DFT results

Compound; System; Method; Remark; Result
amorphous Si3N4 with 4.3 NH2 and 4.3 NH per nm²; "reaction N-H* + Ru(EtCp)2 → N-Ru(EtCp)* + EtCpH (Ru(EtCp)2 = bis(ethylcyclopentadienyl)ruthenium) at a full inhibitor layer of dichlorodimethylsilane (bound by SiMe2Cl2 + H* → SiC2H6Cl* + HCl; 2.6 per nm²), less one molecule per cell,, 1.16 nm² cell"; r2SCAN+rVV10; "one patch of a glass that a learned potential made; the slab has a lower form"; "Bader net atomic charge of the reacting N at the saddle point -1.57 e; Bader net atomic charge of the reacting H at the saddle point 0.33 e; Bader net atomic charge of the reacting Ru at the saddle point 0.78 e; Bader net atomic charge of the reacting C at the saddle point -0.15 e"
AlN(0001) with every outermost Al atom capped, 75% by NH2 and 25% by NH3; reaction AcOH → C2H3O2* + H* (AcOH = acetic acid), cell footprint 1.00 nm²; r2SCAN+rVV10; the polar slab has an unscreened field; "Bader net atomic charge of the reacting N at the saddle point -1.53 e; Bader net atomic charge of the reacting O at the saddle point -1.25 e; Bader net atomic charge of the reacting H at the saddle point 0.59 e"